Calculated properties

- B1 MgO with 4 substitutional Be on the Mg sublattice per 16-formula-unit supercell, lowest arrangement found, stress-free, space group Pmn21, pseudocubic axes a ≤ b ≤ c: DFT (PBEsol) (remark: not checked against measurements) lattice parameter a 4.188 angstrom, unit-cell dimension b 4.188 angstrom, cell length c 4.189 angstrom, V per formula unit 18.37 Å^3, maximum deviation of the cell angles from 90° 0.6 °
- layered hexagonal AlN alloyed with Nd (33.3% of the cation sublattice), flat layers imposed, zero stress, one Al32Nd16N48 special quasirandom structure (SQS): r2SCAN+rVV10 (remark: not checked against measurements) lattice parameter a 3.554 angstrom, c-axis length 4.862 angstrom
- wz-AlN:Mg,Ta with 25% Mg and 12.5% Ta as percentages of all cation sites, (0001) film, ε_xx = ε_yy = +2%, single SQS cell (Al30Mg12Ta6N48): r2SCAN+rVV10 (remark: not checked against measurements) lattice parameter a 3.282 angstrom, c-axis length 4.940 angstrom
- cubic palladium (Fm-3m, no. 225): DFT (r2SCAN) (remark: a lower, probably false magnetic state was set aside) lattice parameter a 3.910 angstrom; vs measured: a = 3.89 Å (fcc)
- wurtzite GaN with Zn on 8.33% of the cation sites and O on 8.33% of the anion sites, stress-free, one quasi-random Ga44Zn4N44O4 cell: hybrid DFT (HSE06) (remark: not checked against measurements) lattice parameter a 3.192 angstrom, c-axis length 5.185 angstrom
- In/Nb co-substituted Pca2₁ ZrO2 (In on 3.12% of cation sites, Nb on 3.12% of cation sites), zero stress, one Zr30InNbO64 special quasirandom structure (SQS): DFT (LDA) (remark: not checked against measurements) lattice parameter a 5.213 angstrom, cell length b 5.013 angstrom, c-axis length 5.030 angstrom
- wz-Al0.67Sc0.33N:Ca,Ti with 4.17% Ca and 4.17% Ti as percentages of all cation sites, zero stress, one Al28Sc16Ti2Ca2N48 special quasirandom structure (SQS): DFT (PBEsol) (remark: not checked against measurements) lattice parameter a 3.310 angstrom, c-axis length 4.974 angstrom
- wurtzite AlN with Mg on 2.08% of the cation sites and O on 2.08% of the anion sites, stress-free, one quasi-random Al47MgN47O cell: DFT (PBEsol) (remark: not checked against measurements) lattice parameter a 3.117 angstrom, c-axis length 4.985 angstrom
- rhombohedral Y4Rh9Si5 (R-3m, no. 166): DFT (r2SCAN) a (hexagonal axes) 5.506 angstrom, c (hexagonal axes) 33.478 angstrom
- SrTiO3 in the perovskite structure with 1 H_i and 1 Ti-site Y per 8 f.u., minimum-energy configuration among those sampled, fully optimized, P1 symmetry, a ≤ b ≤ c in pseudocubic notation: r2SCAN+rVV10 (remark: not checked against measurements) lattice parameter a 3.898 angstrom, unit-cell dimension b 3.934 angstrom, cell length c 4.055 angstrom, V per formula unit 62.19 Å^3, average bond angle at anions shared by neighboring octahedra 164.8 °, maximum deviation of the cell angles from 90° 0.2 °
- Heusler Pd2ScAl (Fm-3m): DFT (r2SCAN) (remark: the lattice has imaginary phonons at 295 K in one or more functionals) lattice parameter a 6.343 angstrom
- polar orthorhombic HfO2 (space group 29) with a cation-site Ce fraction of 6.25%, zero stress, one Hf30Ce2O64 special quasirandom structure (SQS): DFT (LDA) lattice parameter a 5.200 angstrom, cell length b 5.006 angstrom, c-axis length 5.027 angstrom
- wurtzite GaN with Zr on 12.5% of the cation sites and compensating vacancies on 4.17% of the cation sites, stress-free, one quasi-random Ga40Zr6N48 cell: DFT (LDA) (remark: not checked against measurements) lattice parameter a 3.216 angstrom, c-axis length 5.122 angstrom
- layered hexagonal AlN alloyed with In (33.3% of the cation sublattice), flat layers imposed, in-plane cell vectors of the wurtzite phase's (0001) plane scaled by -3% biaxial strain, one special quasi-random Al32In16N48 cell: DFT (LDA) (remark: not checked against measurements) lattice parameter a 3.123 angstrom, c-axis length 5.710 angstrom
- erbium-doped wurtzite GaN (25% of cation sites), zero stress, one Ga36Er12N48 special quasirandom structure (SQS): hybrid DFT (HSE06) (remark: not checked against measurements) lattice parameter a 3.341 angstrom, c-axis length 5.273 angstrom
- perovskite-type SrTiO3 in which lanthanum replaces 1 of the strontium atoms and aluminum replaces 1 of the titanium atoms in 4 formula units, lowest in energy of the configurations sampled, (001) film biaxially strained by +2%, P1 structure, pseudocubic setting a ≤ b: r2SCAN+rVV10 (remark: not checked against measurements; for one orientation of the dopants) lattice parameter a 3.943 angstrom, unit-cell dimension b 3.943 angstrom, cell length c 3.816 angstrom, V per formula unit 59.31 Å^3, average bond angle at anions shared by neighboring octahedra 170.0 °, maximum deviation of the cell angles from 90° 0.1 °